formula & space group & case & theory & average nearest-neighbour interatomic distance [angstrom] & slab thickness between the outermost nuclei [angstrom] & shortest nearest-neighbor distance [angstrom] \\
\hline
(11-20)-oriented InGaAlAs$_{3}$ surface & P3m1 & 6.2 Å thick film & HSE06 & 2.472 & 4.843 & 2.424 \\